Calculated properties

bismuth sulphide (Pnma), native S interstitial / r2SCAN+rVV10, against HSE06's band edges / donor depth below Ec: 1.16 eV / acceptor energy level EA measured from the top of the valence band: 1.66 eV / distance of the deepest charge transition level from the closer band edge: 0.82 eV
beta-cadmium diphosphide (P4₃2₁2), interstitial N atom / r2SCAN, against HSE06's band edges / donor depth below Ec: 1.42 eV / acceptor energy level EA measured from the top of the valence band: 1.09 eV / distance of the deepest charge transition level from the closer band edge: 1.05 eV
ordered Hf₀.₈₇₅Ti₀.₁₂₅O₂ (P1̄), substitutional Cr impurity at the Hf site / r2SCAN, against HSE06's band edges / donor depth below Ec: 3.33 eV / acceptor energy level EA measured from the top of the valence band: 1.78 eV / distance of the deepest charge transition level from the closer band edge: 1.78 eV
AsCdPSn (I2₁2₁2₁), interstitial Na atom / a hydrogen-like model (on r2SCAN+rVV10's band mass) (remark: a hydrogen-like estimate) / donor depth below Ec: 0.00 eV / distance of the deepest charge transition level from the closer band edge: 0.00 eV